Simulation summary

HSE run on interstitial H near the interface of SiO2 on Si(001) (model 3), 8.3 Å into the Si from interface 1, bonded to 2 Si at charge +1, bonded to 1 Si at charge -1 (remark: one site in one model; a metastable level; this method missed its lab check; includes rebonding) finished: E − Ev of Si for the vertical -1 → 0 transition = 0.32 eV, E_relax after vertical transition (-1 → 0) = 0.33 eV, ΔQ (0/-1) = 5.0 amu^½ Å